Formula  Space group  Functional  Energy of formation [eV/atom]
AgCuIn2Te2S2  Fmm2  r2SCAN  -0.4